wurtzite cadmium(II) telluride [No. 186], manganese-for-cadmium substitution, 1 in 18 by PBEsol+DMFT -> maximum PM-phase persistent d-shell moment 4.821 μB, max. d-shell μ_inst 4.840 μB
Sr2Pd4GeBi3 [P-4m2], neutral Pd-on-Bi antisite (5-fold site), 30-atom cell by WC -> DOS within ~0.4 eV of E_F 0.541 states/eV per atom
Sc2SbS [R-3m], (10-10) surface, 9.9 Å film by r²SCAN -> DOS within ~0.2 eV of E_F 0.564 states/eV per atom
HfPt3S8 [C2/m] by TASK (remark: doubtful: differences from other cells or methods may come from unequal k-meshes, smearings or other settings) -> electron effective mass m* 0.47 m_0
monoclinic Y3Ru3Ga8 [No. 12], neutral gallium-on-ruthenium antisite (6-fold site), 28-atom cell, from the pure elements by r2SCAN+SOC (remark: doubtful: it includes the strain energy of another functional's geometry) -> formation enthalpy 0.29 eV
orthorhombic GaAl2B2P5 [No. 44] by LAK (remark: doubtful: it includes the strain energy of another functional's geometry) -> E_form -0.42 eV per atom
gallium(III) phosphide (GaP), selenium-for-gallium substitution, 12.5% Se by GGA-PBEsol (remark: doubtful) -> total spin moment per cell 0.437 μB, largest atomic spin magnetic moment 0.085 μB
A15 V3Pd [No. 223], zinc-for-vanadium substitution, 8.33% Zn by r²SCAN -> lattice constant a 4.781 angstrom, ⟨d_NN⟩ (dopant site, 14-fold coordination) 2.778 angstrom, relative variation of the volume per atom 0.021 %
trigonal Ba3ZrFe2O9 [No. 164], potassium-for-barium substitution (site 2 of 2), 1 in 9 by GGA-PBEsol (remark: doubtful: the cells may differ in a second way, such as a distortion that only some of them made, so their differences needn't come from the stated change) -> largest atomic spin magnetic moment 2.956 μB
(11-20) hexagonal LuAuSi surface [No. 187], 8.5 Å film by HSE (remark: doubtful: it includes the strain energy of another functional's geometry) -> E_surf 1.55 J m-2
rhombohedral lutetium oxide bromide (LuOBr) [No. 166], two-dimensional (2D) nanosheet, 2 layers by rVV10 -> cleavage energy E_cl 0.30 J m-2
(1 0 0) monoclinic BaPtAuBiSb surface [No. 11], 9.8 Å film by r2SCAN+SOC (remark: doubtful: it includes the strain energy of another functional's geometry) -> E_surf 0.56 J m-2
La2CoZnBi [P4/mmm], neutral Bi-on-Co antisite, 30-atom cell by GGA-PBEsol -> mean outward relaxation of the nearest neighbours around the defect 0.246 angstrom, greatest distance moved by any host atom 0.258 angstrom
(1 0 0) tetragonal Y5PtS4 surface [No. 139], 3.9 Å film by r²SCAN -> E_surf 1.21 J m-2
monoclinic Ge7S3Se4 [No. 8], neutral hydrogen interstitial defect, 42-atom cell, from the pure elements by GGA-PBEsol -> formation enthalpy 1.29 eV
Hf3PtS8, neutral sulfur-site vacancy (site 2 of 4) in a sheet, 36-atom cell, from the pure elements by HSE (remark: doubtful: it includes the strain energy of another functional's geometry) -> formation enthalpy 2.72 eV